| formula | space group | method | result |
|---|---|---|---|
| C14H15Cl2NS | P-1, #2 | r2SCAN+rVV10 | elastic stiffness C24 -3.7 GPa; elastic stiffness C25 1.2 GPa; elastic stiffness C26 -2.0 GPa; elastic stiffness C34 -0.5 GPa; elastic stiffness C35 2.3 GPa; elastic stiffness C36 -0.8 GPa |
| Ca2RhZn6 | P-3m1, #164 | r2SCAN | NN Rh–Zn separation 2.58 Å; NN Ca–Zn separation 3.03 Å |
| Sn3S2Cl2 | C2/m, #12 | r2SCAN+rVV10 | EFG tensor eigenvalue V_zz for S -2.92 ×10²¹ V/m²; η_Q(S) 0.46; absolute value of eQV_zz/h at the sulfur nucleus 4.90 MHz; highest nuclear quadrupole resonance frequency of sulfur 2.54 MHz; EFG tensor eigenvalue V_zz for Cl -5.86 ×10²¹ V/m²; η_Q(Cl) 0.28 |
| NaCaP3O9 | P-1, #2 | r2SCAN | K_0 60 GPa |
| RbCdF3 | R-3c, #167 | r2SCAN | enthalpy of formation -2.7 eV/atom |
| Ni3CuGe | Cmcm, #63 | r2SCAN | abs. cross section per particle volume (small sphere in water, 400–700 nm) 20 μm²/μm³; abs. cross section per particle volume (small sphere in water, 700–1350 nm) 5.6 μm²/μm³ |
| Rh3InSnS2 | R-3m, #166 | r2SCAN+SOC | spin splitting of the valence band 0.00 meV; VB spin-splitting coefficient α 0.00 eV Å; magnitude of the conduction-band spin splitting 0.00 meV; CB spin-splitting coefficient α 0.00 eV Å |
| K2Li3I5 | C2/m, #12 | HSE06 | calculated minimum vertical gap between the valence and conduction bands 5.01 eV; calculated energy gap including spin-orbit interaction 4.71 eV; calculated spin-orbit-corrected direct band-gap energy 4.71 eV |
| C15H16AgN3O3S | P-1, #2 | HSE06 | calculated minimum vertical gap between the valence and conduction bands 3.73 eV; calculated energy gap including spin-orbit interaction 3.69 eV |
| PbFCl-type PrOCl | P4/nmm | r2SCAN | EFG tensor eigenvalue V_zz for O 0.115 ×10²¹ V/m²; η_Q(O) 0.00; absolute value of eQV_zz/h at the oxygen nucleus 0.071 MHz; highest nuclear quadrupole resonance frequency of oxygen 0.021 MHz; EFG tensor eigenvalue V_zz for Cl -0.35 ×10²¹ V/m²; η_Q(Cl) 0.00 |
| Cs4Co3F10 | P-1, #2 | r2SCAN+U | shear modulus G 15.9 GPa; Young modulus 41.7 GPa; Poisson ratio (ν) 0.32; density 4.77 g/cm3; bulk modulus 37.8 GPa; universal anisotropy 0.06 |
| LaCoNiAs2 | P4/nmm, #129 | r2SCAN | EFG tensor eigenvalue V_zz for La -0.68 ×10²¹ V/m²; η_Q(La) 0.00; absolute value of eQV_zz/h at the lanthanum nucleus 3.38 MHz; highest nuclear quadrupole resonance frequency of lanthanum 0.724 MHz; EFG tensor eigenvalue V_zz for Co -4.50 ×10²¹ V/m²; η_Q(Co) 0.00 |
| BaMg11 | I41/amd, #141 | r2SCAN | K_0 34 GPa |
| Cs2CoNbS4 | P-1, #2 | r2SCAN+rVV10 shifted to the HSE06 gap | RI (long-wavelength limit) 2.12; optical permittivity ε_opt 4.51; index of refraction at 589 nm 2.24; Δn (long-wavelength limit) 0.321; Δn at 589 nm 0.419; photon energy at which the direct absorption coefficient reaches 1 μm⁻¹ 2.53 eV |
| Ba4SrSn3O12 | Im-3m, #229 | r2SCAN | oxygen 2p occupation number per atom 5.1; mean energy of the filled oxygen 2p states measured from the Fermi level -1.44 eV |
| NbGa | Cmcm | r2SCAN | ħω_p (intraband, unscreened) 3.12 eV; unscreened plasma energy (minimum over polarisation directions) 2.71 eV; energy of the lowest-lying plasmon 18.25 eV; solar absorptance α_s (opaque) 45 %; daylight transmittance of a 10 nm film 25 %; bandwidth of hyperbolic dispersion 0.00 eV |